DFT results

Ta2NbSi2 (P4/mbm, tetragonal) was studied in DFT-PBEsol, where its polycrystalline transverse sound velocity equals 3.365 km s⁻¹ and its θD from the mean sound velocity equals 446.3 K.
Within DFT-PBEsol, RbSiH2 (C2, monoclinic) is found to have a polycrystalline transverse sound velocity of 1.150 km s⁻¹ and a θD from the mean sound velocity of 135.6 K.
Within SevenNet-0 (machine-learned potential), PdPt5Sn2 (I4/mmm, tetragonal) is found to have a polycrystalline transverse sound velocity of 1.314 km s⁻¹ and a θD from the mean sound velocity of 173.7 K.
YZn2 (Imma) was studied in DFT-PBEsol, where its polycrystalline transverse sound velocity equals 2.599 km s⁻¹ and its θD from the mean sound velocity equals 321.7 K.
Within PET-OMat-S (machine-learned potential), LiAg2NbSe3S (Cm, monoclinic) is found to have a polycrystalline transverse sound velocity of 1.462 km s⁻¹ and a θD from the mean sound velocity of 156.6 K.
Within DFT-PBEsol, B4P2AsSb (P-4m2, tetragonal) is found to have a polycrystalline transverse sound velocity of 5.197 km s⁻¹ and a θD from the mean sound velocity of 714.4 K.
K6F4BrCl (C2/m, monoclinic) was studied in DFT-PBEsol, where its polycrystalline transverse sound velocity equals 2.130 km s⁻¹ and its θD from the mean sound velocity equals 244.5 K.
Ti4Nb3MoN4 (I4mm, tetragonal) was studied in SevenNet-l3i5 (machine-learned potential) (remark: doubtful: it relaxed to a cell whose proportions differ from the given one's by over 8%), where its polycrystalline transverse sound velocity equals 3.618 km s⁻¹ and its θD from the mean sound velocity equals 515.5 K.
Within DFT-PBEsol, Pb3SnSe2S2 (C2/m, monoclinic) is found to have a polycrystalline transverse sound velocity of 2.011 km s⁻¹ and a θD from the mean sound velocity of 223.6 K.
TiV2Mo9 (Immm, orthorhombic) was studied in PET-MAD-S 1.6 (machine-learned potential), where its polycrystalline transverse sound velocity equals 3.043 km s⁻¹ and its θD from the mean sound velocity equals 407.8 K.
Ta4V4Al3Sn (P2/m, monoclinic) was studied in MACE-MPA-0 (machine-learned potential), where its polycrystalline transverse sound velocity equals 2.849 km s⁻¹ and its θD from the mean sound velocity equals 369.7 K.
Within DFT-PBEsol, V5WN6 (P-62m, hexagonal) is found to have a polycrystalline transverse sound velocity of 5.899 km s⁻¹ and a θD from the mean sound velocity of 943.1 K.
La4NiPt3Bi4 (P-43m, cubic) was studied in DFT-PBEsol, where its polycrystalline transverse sound velocity equals 1.857 km s⁻¹ and its θD from the mean sound velocity equals 207.9 K.
Within HISS+SOC, Rb2Li4PSb (Pmm2, orthorhombic) is found to have a polycrystalline transverse sound velocity of 2.101 km s⁻¹ and a θD from the mean sound velocity of 233.3 K.
Within DFT-PBEsol, LuIn2S4 (Imma) is found to have a polycrystalline transverse sound velocity of 1.558 km s⁻¹ and a θD from the mean sound velocity of 182.1 K.
Within PET-OMat-S (machine-learned potential), ScIn2Te2S2 (Cm, monoclinic) is found to have a polycrystalline transverse sound velocity of 1.581 km s⁻¹ and a θD from the mean sound velocity of 171.8 K.
Within DFT-PBEsol, YCuMo2O8 (P-1, triclinic) is found to have a polycrystalline transverse sound velocity of 2.896 km s⁻¹ and a θD from the mean sound velocity of 413.5 K.
calcium tellurate (CaTeO4) (P2/c, monoclinic) was studied in hybrid DFT (HSE06), where its polycrystalline transverse sound velocity equals 3.307 km s⁻¹ and its θD from the mean sound velocity equals 465.2 K.
Mg5ZnTeS2Se3 (P1, triclinic) was studied in PET-OMat-S+D3(BJ) (machine-learned potential), where its polycrystalline transverse sound velocity equals 2.196 km s⁻¹ and its θD from the mean sound velocity equals 251.6 K.
Cd2Hg4Te3SSe2 (P1, triclinic) was studied in PET-OMAD-S (machine-learned potential), where its polycrystalline transverse sound velocity equals 1.343 km s⁻¹ and its θD from the mean sound velocity equals 143.9 K.
In4Ni4Bi3Sb (P-43m, cubic) was studied in PET-OMat-S (machine-learned potential), where its polycrystalline transverse sound velocity equals 1.772 km s⁻¹ and its θD from the mean sound velocity equals 211.3 K.
B3N2P (Imm2, orthorhombic) was studied in BLYP, where its polycrystalline transverse sound velocity equals 8.668 km s⁻¹ and its θD from the mean sound velocity equals 1407 K.
Within DFT-PBEsol, KRbMg3GeP4 (P2, monoclinic) is found to have a polycrystalline transverse sound velocity of 2.380 km s⁻¹ and a θD from the mean sound velocity of 270.8 K.
Al3GaS6 (P1) was studied in PET-OMat-S+D3(BJ) (machine-learned potential), where its polycrystalline transverse sound velocity equals 3.216 km s⁻¹ and its θD from the mean sound velocity equals 383.4 K.
In3Al2P4Sb (Imm2, orthorhombic) was studied in DFT-PBEsol, where its polycrystalline transverse sound velocity equals 2.774 km s⁻¹ and its θD from the mean sound velocity equals 315.5 K.
Within MACE-MPA-0+D3(BJ) (machine-learned potential), Be2Hg4Te5Se (Cm, monoclinic) is found to have a polycrystalline transverse sound velocity of 1.492 km s⁻¹ and a θD from the mean sound velocity of 162.5 K.
CrPt2 (Immm, orthorhombic) was studied in hybrid DFT (HSE06) (remark: not the ground state; doubtful), where its polycrystalline transverse sound velocity equals 2.790 km s⁻¹ and its θD from the mean sound velocity equals 386.4 K.
Pt2Cu3Ni3 (Fmmm, orthorhombic) was studied in MACE-MPA-0 (machine-learned potential), where its polycrystalline transverse sound velocity equals 2.344 km s⁻¹ and its θD from the mean sound velocity equals 336.8 K.
Within MACE-MPA-0 (machine-learned potential), YScPt4Zn6 (Immm, orthorhombic) is found to have a polycrystalline transverse sound velocity of 2.141 km s⁻¹ and a θD from the mean sound velocity of 277.9 K.
Within DFT-PBEsol, Ta3MnRh4 (I4/mmm, tetragonal) is found to have a polycrystalline transverse sound velocity of 2.668 km s⁻¹ and a θD from the mean sound velocity of 362.6 K.
Cs3KI4 (Cmmm, orthorhombic) was studied in hybrid DFT (HSE06), where its polycrystalline transverse sound velocity equals 1.136 km s⁻¹ and its θD from the mean sound velocity equals 98.40 K.
Within DFT-PBEsol, FrAlS2 (C2/c) is found to have a polycrystalline transverse sound velocity of 1.404 km s⁻¹ and a θD from the mean sound velocity of 148.2 K.